Calculated properties

compound, space group, theory, result
lithium silver gallium selenide LiAgGa2Se4, I-4, r2SCAN, K0 47 GPa
intermetallic CaNiGa, Pnma, r2SCAN, plasma frequency ωp 3.48 eV; root-mean-square Fermi velocity 4.07 ×10⁵ m/s; ρ0 × λ 17.4 ×10⁻¹⁶ Ω m²; smallest intraband plasma frequency 3.09 eV; maximum plasma energy ħω_p 3.87 eV; resistivity scaling figure of merit ρλ for the best axis 14.1 ×10⁻¹⁶ Ω m²